Within ωB97M-V//r2SCAN+rVV10, the etch step *PH + HF(g) → F (on 1 Ga) + *PH-H (HF splitting its H-F bond; once the site has reacted with 1 HF) on bare GaP(110) (1.25 nm² cell) (remark: not checked against measurements; other bonds change too) is found to have a reaction energy of the same dissociation from separated reactants to the lowest-energy product found (bonding may differ from the equation) of -0.70 eV.
An oxygen–aluminum defect pair (O_{C}–Al_{Si}) in 4H-silicon carbide (4H polytype, charge 0, spin 1/2, on the hexagonal site of C and the quasi-cubic site of Si, about C1 symmetry, nucleus: O with 2 Si at 1.77 to 1.78 Å and 1 Al at 1.94 Å, part of the defect, 2.58 Å from the atom with the most spin) was studied in r2SCAN on HSE06 geometries (remark: in a test radical the isotropic part was over 25% off the all-electron value), where its ¹⁷O A_iso equals -169 MHz and its anisotropic ¹⁷O hyperfine coupling constant b (A∥ = a + 2b) equals -9.33 MHz.
interstitial H near the orthorhombic HfO₂(100)/amorphous SiO₂ interface (3.5 Å into orthorhombic HfO₂ from interface 1, bonded to 1 O in charge state +1 and to 3 Hf in charge state -1) was studied in HSE06 (remark: one site in one model; this method missed its lab check), where its defect charge transition energy (+1/-1) above the valence band edge of orthorhombic HfO₂ equals 3.97 eV, its E_CBM(orthorhombic HfO₂) − ε(+1/-1) equals 2.06 eV, its ε(+1/-1) − E_VBM, a-SiO₂ equals 4.55 eV and its EC − Et (+1/-1, a-SiO₂) equals 2.92 eV.
Within r2SCAN, an In atom (bonded to 6 O; 3.86 Å from the defect) at an O vacancy holding one H (charge -1; as H on metal; the missing O was bonded to 4 In; nearest metals In at 1.9 Å, In at 1.9 Å, In at 2.2 Å, In at 2.7 Å and In at 3.9 Å) in amorphous mixed oxide of indium, gallium and zinc in the atomic proportions 4:1:1 (remark: such values missed their lab check, which had only other elements; a learned potential made the glass; it may ionize in a larger cell; metals trap two of the electrons, and in HSE06 such forms are almost never as stable as charge +1) is found to have a ¹¹⁵In NMR quadrupolar coupling parameter C_Q of -192 MHz and a quadrupole asymmetry parameter η of 0.84.
Within r2SCAN, an O atom (bonded to 1 In and 2 Ga; 3.12 Å from the defect) at an O vacancy (charge 0; the missing O was bonded to 2 In and 2 Ga; nearest metals In at 2.0 Å, Ga at 2.0 Å, Ga at 2.4 Å, In at 2.9 Å and In at 3.4 Å) in amorphous In-Ga-O with In:Ga = 1:1 (remark: not checked against measurements; a learned potential made the glass; with the core hole its sign may differ) is found to have an initial-state oxygen 1s core-electron binding energy minus its mean value in the film without defects of 0.32 eV and an initial-state ΔBE(O 1s) vs. the same atom without the defect of 0.24 eV.
Within HSE06, N on O's site near the interface of amorphous Al2O3 on amorphous InGaZn4O7 (1.0 Å into the amorphous InGaZn4O7 from interface 1, at a site bonded to 1 Al + 2 Ga + 1 Zn) (remark: one site in one model; a metastable level; includes a wider rearrangement of the stack; this method missed its lab check; includes rebonding) is found to have a mass-weighted distortion ΔQ (+1/0) of 17.8 amu^½ Å.
Within HSE06-D3(BJ), the band of the antisymmetric N-C stretch of CH3 bonded to N (one mode per cell) at the reacting site after the step SiMe3(NMe2) → SiMe3* + NMe2* on MgO(100) (bare) (A_cell = 1.4 nm²) (remark: the product may have lower forms) is found to have a bond length averaged over the stretching bonds of 1.431 Å.
A Zn atom (with a share of the trapped electrons; neighbours O at 1.98, 2.00 and 2.18 Å; nearest metal Zn at 2.46 Å; 1.67 Å from the defect) at an O vacancy (charge 0; the missing O was bonded to 4 Zn; nearest metals Zn at 1.7 Å, Zn at 1.7 Å, Zn at 1.8 Å, Zn at 2.4 Å and Zn at 3.2 Å) in amorphous In-Zn-O with In:Zn = 1:5 was studied in LAK ΔSCF on r2SCAN geometries (remark: not checked against measurements; a learned potential made the glass), where its Zn 2p BE shift vs. mean Zn BE of the defect-free film equals 0.25 eV.